Computed values

Compound & Symmetry & System & Theory & Remark & Maximum atomic moment m_max at the PBEsol level [μ_B] \\
\hline
CaEr6Ir2Po2 & Imm2 & compare: mixture & DFT (PBEsol) & 4f moments left out & 0.00 \\